formula & case & functional & remark & result \\
\hline
hydroxylated (001) surface of anatase TiO$_{2}$ with 4.7 terminal OH groups per nm² & surface Ti atom (bonded to 5 O, and to O of the adsorbate; 1.5 Å below the adsorbate-free surface's top heavy atom) beside the adsorbed product of the step O-TiBr3* + H2O → O-TiBr2(OH)* + HBr (earlier: TiBr4 binds at O-H and loses Br as HBr), surface coverage 0.78 nm⁻² & r²SCAN ΔSCF on r²SCAN+rVV10 geometries & its lab check passed, but had no case like this; the real surface's full reconstruction is left out; the product may have lower forms; less sure for a transition metal in a compound & ΔBE_initial(Ti 2p3/2) vs. substrate peak -0.02 eV \\
bare monoclinic HfO2(-111) & Ti atom (in C9H21O3Ti; bonded to 3 O, and to 2 O of the surface) of the adsorbed product of the step Ti(OiPr)4 → Ti(OiPr)3* + OiPr*, coverage 0.76 per nm² & r²SCAN ΔSCF on r²SCAN+rVV10 geometries & not checked against measurements; the product may have lower forms; less sure for a transition metal in a compound & initial-state part of the Ti 2p3/2 shift (relative to Ti bonded to 4 O in gaseous Ti(OiPr)4) 1.84 eV \\
bare, unpassivated (-111) surface of the monoclinic polymorph of ZrO$_{2}$ & Ti atom (bonded to 4 Cl, and to O of the surface) of intact adsorbed TiCl4, surface coverage 0.75 nm⁻² & r²SCAN ΔSCF on r²SCAN+rVV10 geometries & not checked against measurements; less sure for a transition metal in a compound & Ti 2p3/2 CLS in the initial-state approximation, relative to Ti bonded to 4 Cl in an isolated TiCl$_{4}$ molecule -0.26 eV \\